Computed values

orthorhombic Ga₄In₂₀PdRh₁₁Te₄ [Amm2, #38] by DFT (r2SCAN) => crystallographic density Dx 8.83 g/cm^3, signed distance to the hull of all other phases (positive above) 69 meV/atom, cohesive energy Ec 3.75 eV atom⁻¹, DOS(EF) 0.25 per eV per atom
Ca15LaHf15AsO48 [P1] by DFT (r2SCAN) => crystallographic density Dx 6.90 g/cm^3, signed distance to the hull of all other phases (positive above) 27 meV/atom, cohesive energy Ec 6.94 eV atom⁻¹
thortveitite-type magnesium pyroarsenate [C2/m, #12] by r2SCAN+rVV10 => crystallographic density Dx 4.00 g/cm^3, signed distance to the hull of all other phases (positive above) 7 meV/atom, cohesive energy Ec 4.79 eV atom⁻¹ [experiment: density 4.004 g/cm³ (thortveitite type, X-ray density)]
orthorhombic InCuCo₂Hf₃Sb₂ [Imm2, #44] by DFT (r2SCAN) => crystallographic density Dx 10.60 g/cm^3, signed distance to the hull of all other phases (positive above) 42 meV/atom, cohesive energy Ec 4.94 eV atom⁻¹
monoclinic Sc₂₁CsTe₃₂ [C2/m, #12] by r2SCAN+rVV10 => crystallographic density Dx 4.61 g/cm^3, signed distance to the hull of all other phases (positive above) 70 meV/atom, cohesive energy Ec 4.52 eV atom⁻¹
monoclinic Y₂Ca₃SiS₄ [C2/m, #12] by DFT (r2SCAN) => crystallographic density Dx 3.21 g/cm^3, signed distance to the hull of all other phases (positive above) 121 meV/atom, cohesive energy Ec 5.11 eV atom⁻¹
rhombohedral IrMgAc₃ [R3m, #160] by r2SCAN+rVV10 => crystallographic density Dx 8.96 g/cm^3, signed distance to the hull of all other phases (positive above) 42 meV/atom, cohesive energy Ec 4.56 eV atom⁻¹, DOS(EF) 0.85 per eV per atom
Zn2SbN3 [C2/m] by r2SCAN+rVV10 => crystallographic density Dx 7.64 g/cm^3, signed distance to the hull of all other phases (positive above) 214 meV/atom, cohesive energy Ec 3.27 eV atom⁻¹
ThCoGe [P63/mmc] by DFT (r2SCAN) => crystallographic density Dx 10.11 g/cm^3, signed distance to the hull of all other phases (positive above) 39 meV/atom, cohesive energy Ec 5.42 eV atom⁻¹, DOS(EF) 0.62 per eV per atom
rhombohedral Ta₂CCl [R3̄m, #166] by DFT (r2SCAN) => crystallographic density Dx 11.06 g/cm^3, signed distance to the hull of all other phases (positive above) 109 meV/atom, cohesive energy Ec 7.10 eV atom⁻¹, DOS(EF) 0.36 per eV per atom
tetragonal Hf₂Sc₂Ba₅O₁₁F₂ [I4/mmm, #139] by DFT (r2SCAN) => crystallographic density Dx 6.64 g/cm^3, signed distance to the hull of all other phases (positive above) 0 meV/atom, cohesive energy Ec 6.56 eV atom⁻¹
monoclinic Ti₄LuGd₃O₁₄ [C2, #5] by DFT (r2SCAN) => crystallographic density Dx 6.73 g/cm^3, signed distance to the hull of all other phases (positive above) 3 meV/atom, cohesive energy Ec 7.00 eV atom⁻¹
triclinic GaCuGdGe₂₄Si₃₂P₅ [P1, #1] by DFT (r2SCAN) => crystallographic density Dx 3.80 g/cm^3, signed distance to the hull of all other phases (positive above) 106 meV/atom, cohesive energy Ec 4.22 eV atom⁻¹
triclinic CuCrO₄ (copper(II) chromate) [P1̄, #2] by r2SCAN+U+rVV10 => crystallographic density Dx 4.29 g/cm^3
trigonal InSb₂Se₆ [P3̄1m, #162] by r2SCAN+rVV10 => crystallographic density Dx 5.85 g/cm^3, signed distance to the hull of all other phases (positive above) 57 meV/atom, cohesive energy Ec 3.01 eV atom⁻¹, DOS(EF) 0.40 per eV per atom
monoclinic NiMgLiO₃ [Cm, #8] by r2SCAN+U => crystallographic density Dx 4.43 g/cm^3
monoclinic AsS₂ [P2₁, #4] by r2SCAN+rVV10 => crystallographic density Dx 3.39 g/cm^3, signed distance to the hull of all other phases (positive above) 18 meV/atom, cohesive energy Ec 3.20 eV atom⁻¹
monoclinic VUAgO₆ [P2₁/c, #14] by r2SCAN+rVV10 => crystallographic density Dx 6.61 g/cm^3, signed distance to the hull of all other phases (positive above) -5 meV/atom, cohesive energy Ec 5.96 eV atom⁻¹
monoclinic Bi₂K [C2/m, #12] by r2SCAN+rVV10 => crystallographic density Dx 6.61 g/cm^3, signed distance to the hull of all other phases (positive above) 39 meV/atom, cohesive energy Ec 2.32 eV atom⁻¹, DOS(EF) 0.03 per eV per atom
orthorhombic ZnFe₉ [Cmmm, #65] by DFT (r2SCAN) => crystallographic density Dx 7.91 g/cm^3, signed distance to the hull of all other phases (positive above) 5 meV/atom, cohesive energy Ec 4.35 eV atom⁻¹, DOS(EF) 0.64 per eV per atom
cubic Ga₂₇AsN₂₆ [F4̄3m, #216] by DFT (r2SCAN) => crystallographic density Dx 6.07 g/cm^3, signed distance to the hull of all other phases (positive above) 63 meV/atom, cohesive energy Ec 4.33 eV atom⁻¹
monoclinic TiZrBa₂S₆ [Pc, #7] by DFT (r2SCAN) => crystallographic density Dx 4.23 g/cm^3, signed distance to the hull of all other phases (positive above) 28 meV/atom, cohesive energy Ec 5.22 eV atom⁻¹
Tl2MoO4 [C2] by DFT (r2SCAN) => crystallographic density Dx 6.91 g/cm^3, signed distance to the hull of all other phases (positive above) -85 meV/atom, cohesive energy Ec 4.70 eV atom⁻¹
trigonal Bi₈Ni₆Sc₆Y₃CaK₃Se₃ [P3m1, #156] by r2SCAN+rVV10 => crystallographic density Dx 6.40 g/cm^3, signed distance to the hull of all other phases (positive above) 131 meV/atom, cohesive energy Ec 4.28 eV atom⁻¹, DOS(EF) 0.39 per eV per atom